Simulation summary

Calculations on Sr6Nb2O11 (No. 1) with HSE06 yield a calculated energy gap of 4.06 eV. With PBEsol, we obtain for Rh2SiSb (P21/m) an elastic shear modulus of 77 GPa and an elastic modulus of 202 GPa.